First-principles data

compound; space group; case; functional; result
tetragonal BeZnO₂; I4̄2d; -; PBE; volume 9.3 Å3/atom
trigonal Cd₂PCl; P3m1; (112̄0) surface plane, 4.3 Å thin film; SCAN; ionization potential (IP) 5.85 eV
orthorhombic HfNbTi₂O₈; Pmmm; -; AM05; DOS within ~0.4 eV of E_F 0.407 states/eV per atom
orthorhombic ZrTiSi₄; Amm2; -; PBE; "lattice parameter a 3.627 Å; lattice parameter b 3.622 Å; c-axis lattice parameter 14.23 Å; density ρ 4.466 g/cm³; nearest-neighbor distance averaged over all atoms 2.544 Å; shortest interatomic contact 2.409 Å"